{"formula": "TiAlN2", "sg": "I41/amd", "case": "interstitial He, another low site, He next to 1 Al and 2 N, 0.95 Å from the nearest ideal Al site", "xc": "r²SCAN", "remark": "rough, from a coarse k-mesh", "relaxation volume ΔV_rel [Å^3]": 8.0}
{"formula": "beta-Ga₂O₃", "sg": "C2/m", "case": "(Be_{Ga} + Fe_{Ga}) complex, minimum-energy configuration at every charge state", "xc": "DD-r2SCAN", "remark": "not checked against measurements", "Ω_rel at q = 0 [Å^3]": -5.3}
{"formula": "diamond cubic Si", "case": "(Se_{Si} + Hᵢ) complex, minimum-energy configuration at every charge state", "xc": "HSE", "Ω_rel for q = +1 with EF at the valence-band maximum [Å^3]": 9.1, "trace of the relaxation volume tensor for q = +1, EF at the CBM [Å^3]": 6.3, "linear strain dependence of the formation energy under in-plane biaxial tension on (001), defect charge +1, Fermi level pinned at the valence band edge [meV/%]": -70, "strain sensitivity of the defect formation energy under [110] uniaxial tensile stress, signed minimum over orientations (q = +1, Fermi level at VBM) [meV/%]": -50, "maximum strain derivative of the defect formation energy over orientations, uniaxial tension along [110], charge state +1, Fermi level at the VBM [meV/%]": -15}
{"formula": "α-Al₂O₃", "case": "(Si_{Al} + Zn_{Al}) complex, minimum-energy configuration at every charge state", "xc": "r²SCAN", "remark": "not checked against measurements", "Ω_rel for q = +1 with EF at the valence-band maximum [Å^3]": 1.7, "trace of the relaxation volume tensor for q = +1, EF at the CBM [Å^3]": 9.7}
{"formula": "ZrSiO4", "sg": "I41/amd", "case": "interstitial N, in the lowest form on its migration path", "xc": "r²SCAN", "remark": "not checked against measurements", "Ω_rel for q = +3 with EF at the valence-band maximum [Å^3]": 8.9, "trace of the relaxation volume tensor for q = +3, EF at the CBM [Å^3]": 22.1}
{"formula": "sphalerite (ZnS)", "case": "(Cd_{Zn} + Va_{Zn}) complex, lowest-energy state along the hop path", "xc": "GGA-PBEsol", "remark": "a rival form or path lies close; not checked against measurements", "Ω_rel for q = -2 with EF at the valence-band maximum [Å^3]": -2.2, "trace of the relaxation volume tensor for q = -2, EF at the CBM [Å^3]": -19.7}
{"formula": "o-HfO₂", "sg": "Pca2₁", "case": "(Sc_{Hf} + Si_{Hf}) complex, minimum-energy configuration at every charge state", "xc": "r²SCAN", "remark": "not checked against measurements", "Ω_rel for q = -1 with EF at the valence-band maximum [Å^3]": -1.8, "trace of the relaxation volume tensor for q = -1, EF at the CBM [Å^3]": -3.5, "linear strain dependence of the formation energy under in-plane biaxial tension on (001), defect charge -1, Fermi level pinned at the valence band edge [meV/%]": 58, "formation energy change per unit tensile strain under [100] uniaxial stress, q = -1, EF at the valence band maximum [meV/%]": 27}
{"formula": "α-quartz SiO2", "sg": "P3221", "case": "S on O's site next to S on O's site, in its lowest form at each charge", "xc": "DD-r2SCAN", "remark": "not checked against measurements", "Ω_rel for q = +1 with EF at the valence-band maximum [Å^3]": 29.1, "trace of the relaxation volume tensor for q = +1, EF at the CBM [Å^3]": 49.8}
{"formula": "zinc blende InP", "case": "point defect Ag_{In}, minimum-energy configuration at every charge state", "xc": "HSE", "Ω_rel for q = -1 with EF at the valence-band maximum [Å^3]": -4.7, "trace of the relaxation volume tensor for q = -1, EF at the CBM [Å^3]": -18.9, "linear strain dependence of the formation energy under in-plane biaxial tension on (001), defect charge -1, Fermi level pinned at the valence band edge [meV/%]": 19, "strain sensitivity of the defect formation energy under [110] uniaxial tensile stress, signed minimum over orientations (q = -1, Fermi level at VBM) [meV/%]": -11, "maximum strain derivative of the defect formation energy over orientations, uniaxial tension along [110], charge state -1, Fermi level at the VBM [meV/%]": 30}
{"formula": "TaN", "sg": "P6̄2m", "case": "interstitial I (Iᵢ) diffusion, at the highest saddle along [001] from the kick-out minimum (I in the N site), I with 6 Ta and 8 N nearest neighbours, displaced Ta host atoms", "xc": "r²SCAN", "remark": "rough, from a coarse k-mesh", "relaxation volume ΔV_rel [Å^3]": 27.9}
{"formula": "TaB₂", "sg": "P6/mmm", "case": "interstitial Cl (Clᵢ) diffusion, highest saddle point for 3D diffusion, Cl coordinated by 2 B, host B displaced from lattice sites", "xc": "r²SCAN", "remark": "the real crystal is probably full of vacancies, unlike this ideal one; rough, from a coarse k-mesh", "relaxation volume ΔV_rel [Å^3]": 27.2}
{"formula": "C", "sg": "Fd-3m", "case": "Al on C's site next to Ge on C's site, in its lowest form at each charge", "xc": "HSE", "Ω_rel for q = +1 with EF at the valence-band maximum [Å^3]": 17.3, "trace of the relaxation volume tensor for q = +1, EF at the CBM [Å^3]": 18.1, "linear strain dependence of the formation energy under in-plane biaxial tension on (001), defect charge +1, Fermi level pinned at the valence band edge [meV/%]": -893, "strain sensitivity of the defect formation energy under [110] uniaxial tensile stress, signed minimum over orientations (q = +1, Fermi level at VBM) [meV/%]": -597, "maximum strain derivative of the defect formation energy over orientations, uniaxial tension along [110], charge state +1, Fermi level at the VBM [meV/%]": -288}
{"formula": "CaSi", "sg": "Cmcm", "case": "(Oᵢ + Va_{Ca}) complex, in a hole beside the vacant site", "xc": "r²SCAN", "Ω_rel (supercell size: 192 sites) [Å^3]": 3.7, "nearest defect atom–Si distance [Å]": 1.70, "d(O–vac) [Å]": 3.49, "QTAIM charge of the O defect atom [e]": -1.64}
{"formula": "cubic BAs", "sg": "F-43m", "case": "Be on B's site next to a vacancy of B, in its lowest form at each charge", "xc": "HSE", "remark": "the spin is unsure; the pair may not be bound; not checked against measurements", "Ω_rel for q = -2 with EF at the valence-band maximum [Å^3]": 1.7, "trace of the relaxation volume tensor for q = -2, EF at the CBM [Å^3]": 3.8, "minimum dE_f/dε over defect orientations for biaxial tensile strain in the (001) plane, q = -2, EF at the VBM [meV/%]": -86, "biaxial strain coefficient of the defect formation energy ((001) plane, tensile positive), highest value over all orientations, charge state -2, Fermi energy at the valence-band edge [meV/%]": 101, "strain sensitivity of the defect formation energy under [110] uniaxial tensile stress, signed minimum over orientations (q = -2, Fermi level at VBM) [meV/%]": -87, "maximum strain derivative of the defect formation energy over orientations, uniaxial tension along [110], charge state -2, Fermi level at the VBM [meV/%]": 186}
{"formula": "zinc-blende GaP", "sg": "F-43m", "case": "interstitial Ca, in the lowest form on its migration path", "xc": "GGA-PBEsol", "remark": "not checked against measurements", "Ω_rel for q = +2 with EF at the valence-band maximum [Å^3]": 26.3, "trace of the relaxation volume tensor for q = +2, EF at the CBM [Å^3]": 19.6}
{"formula": "BN", "sg": "F-43m", "case": "Mg on B's site next to interstitial H, in its lowest form at each charge", "xc": "DD-r2SCAN", "remark": "not checked against measurements", "Ω_rel at q = 0 [Å^3]": 12.1, "strain derivative of the formation energy in charge state 0 under tensile biaxial strain in the (001) plane [meV/%]": -487, "lowest slope of formation energy vs. tensile strain among defect orientations, uniaxial stress along [110], charge 0 [meV/%]": -266, "rate of change of the formation energy with uniaxial-stress tensile strain along [110], q = 0, highest value over orientations [meV/%]": -226}
{"formula": "c-In₂O₃", "case": "(Mg_{In} + Mo_{In}) complex, minimum-energy configuration at every charge state", "xc": "r²SCAN", "remark": "not checked against measurements", "Ω_rel for q = +1 with EF at the valence-band maximum [Å^3]": -7.9, "trace of the relaxation volume tensor for q = +1, EF at the CBM [Å^3]": -2.5}
{"formula": "Ag", "sg": "Fm-3m", "case": "Si on Ag's site at the coherent twin boundary on (111)", "xc": "r2SCAN (VASP)", "relaxation volume Ω_rel in the bulk-like region distant from the fault [Å^3]": -8.0}
{"formula": "zircon-type HfSiO₄", "case": "(Ti_{Hf} + Va_{Hf}) complex, minimum-energy configuration at every charge state", "xc": "r²SCAN", "remark": "not checked against measurements", "Ω_rel at q = 0 [Å^3]": -3.9, "strain derivative of the formation energy in charge state 0 under tensile biaxial strain in the (001) plane [meV/%]": 130, "lowest slope of formation energy vs. tensile strain among defect orientations, uniaxial stress along [100], charge 0 [meV/%]": 62, "rate of change of the formation energy with uniaxial-stress tensile strain along [100], q = 0, highest value over orientations [meV/%]": 62}
{"formula": "cubic ZrN", "case": "point defect P_{Zr}", "xc": "r²SCAN", "remark": "not checked against measurements", "relaxation volume ΔV_rel [Å^3]": -0.3, "formation energy sensitivity to equibiaxial tensile strain in the (001) plane, ∂E_form/∂ε [meV/%]": 8, "strain derivative of the defect formation energy under uniaxial tension along [100] [meV/%]": 3}
{"formula": "HfZrO₄", "sg": "Pc", "case": "(Sc_{Hf} + Sr_{Hf}) complex, atomically ordered alloy, global-minimum geometry for each charge state q", "xc": "DD-r2SCAN", "remark": "the pair may not be bound; not checked against measurements", "Ω_rel for q = -3 with EF at the valence-band maximum [Å^3]": 16.7, "trace of the relaxation volume tensor for q = -3, EF at the CBM [Å^3]": 10.2, "linear strain dependence of the formation energy under in-plane biaxial tension on (001), defect charge -3, Fermi level pinned at the valence band edge [meV/%]": -280, "formation energy change per unit tensile strain under [100] uniaxial stress, q = -3, EF at the valence band maximum [meV/%]": -11}
{"formula": "monoclinic ZrO2", "sg": "P21/c", "case": "Al on Zr's site next to Al on Zr's site, in its lowest form at each charge", "xc": "r²SCAN", "remark": "not checked against measurements", "Ω_rel for q = -2 with EF at the valence-band maximum [Å^3]": -3.8, "trace of the relaxation volume tensor for q = -2, EF at the CBM [Å^3]": -4.0, "linear strain dependence of the formation energy under in-plane biaxial tension on (001), defect charge -2, Fermi level pinned at the valence band edge [meV/%]": 246, "formation energy change per unit tensile strain under [100] uniaxial stress, q = -2, EF at the valence band maximum [meV/%]": -38}
{"formula": "diamond-cubic Ge", "sg": "Fd-3m", "case": "S on Ge's site, in its lowest form at each charge", "xc": "r²SCAN", "Ω_rel for q = +1 with EF at the valence-band maximum [Å^3]": 6.4, "trace of the relaxation volume tensor for q = +1, EF at the CBM [Å^3]": 13.8, "linear strain dependence of the formation energy under in-plane biaxial tension on (001), defect charge +1, Fermi level pinned at the valence band edge [meV/%]": -37, "formation energy change per unit tensile strain under [110] uniaxial stress, q = +1, EF at the valence band maximum [meV/%]": -18}
{"formula": "zinc blende GaAs", "case": "(Mg_{Ga} + Va_{As}) complex, minimum-energy configuration at every charge state", "xc": "HSEsol", "remark": "the spin is unsure", "Ω_rel for q = -2 with EF at the valence-band maximum [Å^3]": -20.5, "trace of the relaxation volume tensor for q = -2, EF at the CBM [Å^3]": -55.8, "minimum dE_f/dε over defect orientations for biaxial tensile strain in the (001) plane, q = -2, EF at the VBM [meV/%]": 42, "biaxial strain coefficient of the defect formation energy ((001) plane, tensile positive), highest value over all orientations, charge state -2, Fermi energy at the valence-band edge [meV/%]": 250, "strain sensitivity of the defect formation energy under [110] uniaxial tensile stress, signed minimum over orientations (q = -2, Fermi level at VBM) [meV/%]": -11, "maximum strain derivative of the defect formation energy over orientations, uniaxial tension along [110], charge state -2, Fermi level at the VBM [meV/%]": 149}
{"formula": "Al2Ti", "sg": "Cmmm", "case": "interstitial O next to a vacancy of Al, vacancy on the 2b Al site, with the a axis shorter than b", "xc": "r²SCAN", "Ω_rel (supercell size: 216 sites) [Å^3]": -0.9, "nearest defect atom–Al distance [Å]": 1.97, "d(O–vac) [Å]": 2.04, "QTAIM charge of the O defect atom [e]": -1.68}
{"formula": "W", "sg": "Pm3̄n", "case": "point defect Cᵢ, energetically preferred site, C with 5 neighboring W", "xc": "r²SCAN", "remark": "rough, from a coarse k-mesh", "relaxation volume ΔV_rel [Å^3]": 7.3}
{"formula": "rutile GeO2", "sg": "P42/mnm", "case": "Al on Ge's site next to Ga on Ge's site, in its lowest form at each charge", "xc": "DD-r2SCAN", "remark": "the pair may not be bound; not checked against measurements", "Ω_rel for q = -2 with EF at the valence-band maximum [Å^3]": 3.9, "trace of the relaxation volume tensor for q = -2, EF at the CBM [Å^3]": -12.8, "linear strain dependence of the formation energy under in-plane biaxial tension on (001), defect charge -2, Fermi level pinned at the valence band edge [meV/%]": -93, "formation energy change per unit tensile strain under [100] uniaxial stress, q = -2, EF at the valence band maximum [meV/%]": -24}
{"formula": "hexagonal La₂O₃", "sg": "P3̄m1", "case": "(Hf_{La} + Y_{La}) complex, minimum-energy configuration at every charge state", "xc": "DD-r2SCAN", "remark": "not checked against measurements", "Ω_rel for q = -1 with EF at the valence-band maximum [Å^3]": -2.6, "trace of the relaxation volume tensor for q = -1, EF at the CBM [Å^3]": -3.1, "linear strain dependence of the formation energy under in-plane biaxial tension on (001), defect charge -1, Fermi level pinned at the valence band edge [meV/%]": 125, "strain sensitivity of the defect formation energy under [100] uniaxial tensile stress, signed minimum over orientations (q = -1, Fermi level at VBM) [meV/%]": -29, "maximum strain derivative of the defect formation energy over orientations, uniaxial tension along [100], charge state -1, Fermi level at the VBM [meV/%]": 51}
{"formula": "Os", "sg": "P6₃/mmc", "case": "interstitial F (Fᵢ) diffusion, F at the maximum of the energy profile for [001] diffusion, neighboring 6 Os", "xc": "r²SCAN", "remark": "rough, from a coarse k-mesh", "relaxation volume ΔV_rel [Å^3]": 12.6}
{"formula": "cubic AlAs", "case": "point defect Cᵢ, lowest-energy state along the hop path", "xc": "HSE", "remark": "a rival form or path lies close; not checked against measurements", "Ω_rel for q = -2 with EF at the valence-band maximum [Å^3]": 2.8, "trace of the relaxation volume tensor for q = -2, EF at the CBM [Å^3]": 9.6}
{"formula": "Mo₂C", "sg": "Pbcn", "case": "point defect Nᵢ, another low-energy site, N with 6 Mo and 2 C neighbors, 2.07 Å from the nearest ideal Mo lattice position", "xc": "r²SCAN", "remark": "rough, from a coarse k-mesh", "relaxation volume ΔV_rel [Å^3]": 4.7}
{"formula": "MgO", "sg": "Fm-3m", "case": "B on Mg's site next to Sc on Mg's site, in its lowest form at each charge", "xc": "r²SCAN", "remark": "not checked against measurements", "Ω_rel at q = 0 [Å^3]": 10.6, "lowest (most negative or least positive) strain derivative of the formation energy among defect orientations, (001) biaxial tension, q = 0 [meV/%]": -197, "upper bound over defect orientations of the formation energy change per unit tensile biaxial strain in the (001) plane, defect charge 0 [meV/%]": -77, "lowest slope of formation energy vs. tensile strain among defect orientations, uniaxial stress along [110], charge 0 [meV/%]": -169, "rate of change of the formation energy with uniaxial-stress tensile strain along [110], q = 0, highest value over orientations [meV/%]": 17}